Simulation summary

[r²SCAN+rVV10] hydroxylated (101) face of α-cristobalite SiO2 with 4.9 OH nm⁻² present as single silanols, band of the bend of OH bonded to Si (the higher in wavenumber of 2 such; one mode per cell) at the reacting site after the step O-H* + HfCp2Cl2 → O-Hf(C5H5)2Cl* + HCl, 1.6 nm² cell (remark: the product may have lower forms): share of the assigned vibration in the band = 76 %
[r²SCAN+rVV10] H-terminated Si(100)-(2×1) (one H per dimer atom), band of the scissor of CH2 bonded to C and N (mixed with the antisymmetric deformation of CH3 bonded to C; 3 modes per cell) at the reacting site after the step Si-H* + Hf(NEt2)4 → Si-Hf(NEt2)3* + HNEt2, 1.2 nm² cell (remark: the product may have lower forms): share of the assigned vibration in the band = 49 %